With HSE06 ΔSCF on r2SCAN geometries, we obtain for an In atom (with a share of the trapped electrons; neighbours O at 2.12, 2.13, 2.21 and 2.27 Å; nearest metal In at 2.83 Å; 1.78 Å from the defect) at an O vacancy holding one H (charge -1; as H on metal; the missing O was bonded to 3 In and 1 Ga; nearest metals In at 1.6 Å, In at 1.8 Å, In at 2.2 Å, Zn at 3.5 Å and Ga at 3.6 Å) in am-InGaZnO<sub>4</sub> (remark: not checked against measurements; a learned potential made the glass; metals trap two of the electrons, and in HSE06 such forms are almost never as stable as charge +1; without the cell's charged background, about 0.2 eV higher per unit of positive charge) a core-level In 3d binding-energy shift (relative to its element's mean in the defect-free film) of -0.13 eV. With HSE06 ΔSCF on r2SCAN geometries, we obtain for an In atom (neighbours O at 2.02, 2.14, 2.19, 2.26 and 2.29 Å; H at 1.94 Å; nearest metal In at 3.07 Å; 1.94 Å from the defect) at an O vacancy holding two H (charge +2; as one H on metal and a hydroxyl; the missing O was bonded to 3 In and 1 Zn; nearest metals In at 2.0 Å, Zn at 2.1 Å, In at 2.3 Å, In at 2.7 Å and Ga at 3.1 Å) in amorphous phase of In-Ga-Zn-O with 4:2:3 cation stoichiometry (remark: not checked against measurements; a learned potential made the glass; without the cell's charged background, about 0.2 eV higher per unit of positive charge) a core-level In 3d binding-energy shift (relative to its element's mean in the defect-free film) of -0.16 eV. Calculations on an In atom (with a share of the trapped electrons; neighbours O at 2.15, 2.15 and 2.15 Å; nearest metal Ga at 2.67 Å; 2.5 Å from the defect) at interstitial H (charge -1; as a hydroxyl; nearest metals Ga at 2.4 Å, In at 2.5 Å, Ga at 3.0 Å, In at 3.3 Å and Ga at 3.3 Å) in amorphous In-Ga-Zn oxide (In:Ga:Zn = 1:2:1) with LAK ΔSCF on r2SCAN geometries (remark: not checked against measurements; a learned potential made the glass; metals trap two of the electrons, and in HSE06 such forms are almost never as stable as charge +1; includes a lasting rearrangement of the glass; without the cell's charged background, about 0.2 eV higher per unit of positive charge) yield a core-level In 3d binding-energy shift (relative to its element's mean in the defect-free film) of -0.06 eV. With LAK ΔSCF on r2SCAN geometries, we obtain for an In atom (with a share of the trapped electrons; neighbours O at 2.11, 2.13 and 2.21 Å; nearest metal In at 2.93 Å; 2.74 Å from the defect) at interstitial H (charge -1; as a hydroxyl; nearest metals Ga at 2.5 Å, Ga at 2.6 Å, In at 2.7 Å, In at 2.7 Å and In at 2.8 Å) in amorphous phase of In-Ga-Zn-O with 2:1:1 cation stoichiometry (remark: not checked against measurements; a learned potential made the glass; metals trap two of the electrons, and in HSE06 such forms are almost never as stable as charge +1; includes a lasting rearrangement of the glass; without the cell's charged background, about 0.2 eV higher per unit of positive charge) a core-level In 3d binding-energy shift (relative to its element's mean in the defect-free film) of -0.13 eV. Calculations on Hf on In's site next to interstitial O in bixbyite In2O3 [Ia-3] (charge -1, on the In site with 6 O at 2.13 to 2.23 Å, atom: In with 7 O at 2.14 to 2.59 Å, 2.1 Å from the defect) with PBEsol ΔSCF on r2SCAN geometries (remark: such values missed their lab check, which had only other elements) yield a core-level In 3d binding-energy shift (relative to the same site in the perfect crystal) of -0.54 eV and a core-level In 3d binding-energy shift (relative to the mean over In's sites in the perfect crystal) of -0.53 eV. Calculations on an In atom (neighbours O at 2.09, 2.10, 2.16 and 2.16 Å; H at 1.91 Å; nearest metal In at 3.19 Å; 1.91 Å from the defect) at interstitial H (charge -1; as H on metal; nearest metals In at 1.9 Å, In at 1.9 Å, Ga at 2.5 Å, Ga at 2.6 Å and In at 3.2 Å) in amorphous In-Ga-O with In:Ga = 2:1 with HSE06 ΔSCF on r2SCAN geometries (remark: not checked against measurements; a learned potential made the glass; usually not the lowest form at this charge; includes a lasting rearrangement of the glass; without the cell's charged background, about 0.2 eV higher per unit of positive charge) yield a core-level In 3d binding-energy shift (relative to its element's mean in the defect-free film) of 0.51 eV. Calculations on an In atom (neighbours O at 2.12, 2.13, 2.15, 2.20 and 2.23 Å; nearest metal Zn at 3.11 Å; 3.04 Å from the defect) at interstitial H (charge +1; as a hydroxyl; nearest metals In at 2.6 Å, Zn at 2.6 Å, In at 2.7 Å, In at 2.9 Å and In at 3.0 Å) in amorphous In-Zn-O with In:Zn = 1:1 with HSE06 ΔSCF on r2SCAN geometries (remark: not checked against measurements; a learned potential made the glass; includes a lasting rearrangement of the glass; without the cell's charged background, about 0.2 eV higher per unit of positive charge) yield a core-level In 3d binding-energy shift (relative to its element's mean in the defect-free film) of 0.11 eV. With LAK ΔSCF on r2SCAN geometries, we obtain for the nearest metal to an H on metal at an O vacancy holding two H (charge 0) in amorphous In-Ga-Zn oxide (In:Ga:Zn = 4:1:1) (remark: not checked against measurements; a learned potential made the glass; most sites include a lasting rearrangement of the glass) a core-level In 3d binding-energy shift (relative to its element's mean in the defect-free film, mean over 5 sites where that is In) of 0.02 eV, a core-level In 3d binding-energy shift (relative to its element's mean in the defect-free film, lowest of 5 sites where that is In) of -0.55 eV, a core-level In 3d binding-energy shift (relative to its element's mean in the defect-free film, highest of 5 sites where that is In) of 0.35 eV and a scatter (1σ) of the core-level In 3d binding-energy shift (over 5 sites where that is In) of 0.35 eV. With r2SCAN ΔSCF, we obtain for the nearest metal to an H on metal at an O vacancy holding one H (charge +1) in amorphous phase of In-Ga-Zn-O with 5:1:3 cation stoichiometry (remark: not checked against measurements; a learned potential made the glass; without the cell's charged background, about 0.2 eV higher per unit of positive charge; some sites aren't minima in HSE06; some sites include a lasting rearrangement of the glass) a core-level In 3d binding-energy shift (relative to its element's mean in the defect-free film, mean over 6 sites where that is In) of 0.25 eV, a core-level In 3d binding-energy shift (relative to its element's mean in the defect-free film, lowest of 6 sites where that is In) of -0.05 eV, a core-level In 3d binding-energy shift (relative to its element's mean in the defect-free film, highest of 6 sites where that is In) of 0.80 eV, a core-level In 3d binding-energy shift (relative to its element's mean in the defect-free film, mean over the 3 sites where it's bonded to 4 O and 1 H) of 0.35 eV and a core-level In 3d binding-energy shift (relative to its element's mean in the defect-free film, mean over the 3 sites where it's bonded to 5 O and 1 H) of 0.14 eV. Calculations on an In atom (neighbours O at 2.12, 2.14, 2.20 and 2.38 Å; H at 1.74 Å; nearest metal Zn at 3.10 Å; 1.74 Å from the defect) at an O vacancy holding one H (charge -1; as H on metal; the missing O was bonded to 3 In; nearest metals In at 2.1 Å, In at 2.1 Å, In at 2.2 Å, Ga at 3.3 Å and In at 3.3 Å) in amorphous phase of In-Ga-Zn-O with 2:1:2 cation stoichiometry with LAK ΔSCF on r2SCAN geometries (remark: not checked against measurements; a learned potential made the glass; metals trap two of the electrons, and in HSE06 such forms are almost never as stable as charge +1; without the cell's charged background, about 0.2 eV higher per unit of positive charge) yield a core-level In 3d binding-energy shift (relative to its element's mean in the defect-free film) of -0.12 eV. With LAK ΔSCF on r2SCAN geometries, we obtain for an In atom (neighbours O at 2.07, 2.07, 2.12, 2.16 and 2.23 Å; nearest metal In at 3.07 Å; 2.5 Å from the defect) at an O vacancy (charge +2; the missing O was bonded to 2 In, 1 Ga and 1 Zn; nearest metals Zn at 2.1 Å, In at 2.5 Å, In at 2.5 Å, Ga at 2.7 Å and In at 3.5 Å) in amorphous phase of In-Ga-Zn-O with 3:1:1 cation stoichiometry (remark: not checked against measurements; a learned potential made the glass; includes a lasting rearrangement of the glass; without the cell's charged background, about 0.2 eV higher per unit of positive charge) a core-level In 3d binding-energy shift (relative to its element's mean in the defect-free film) of 0.08 eV. Calculations on an In atom (with a share of the trapped electrons; neighbours O at 2.27, 2.33 and 2.35 Å; nearest metal Zn at 3.32 Å; 1.66 Å from the defect) at an O vacancy (charge 0; the missing O was bonded to 2 In and 1 Ga; nearest metals In at 1.7 Å, In at 2.3 Å, Ga at 2.4 Å, Ga at 3.1 Å and Zn at 3.5 Å) in amorphous phase of In-Ga-Zn-O with 3:1:2 cation stoichiometry with HSE06 ΔSCF on r2SCAN geometries (remark: not checked against measurements; a learned potential made the glass; it may ionize in a larger cell) yield a core-level In 3d binding-energy shift (relative to its element's mean in the defect-free film) of -0.56 eV.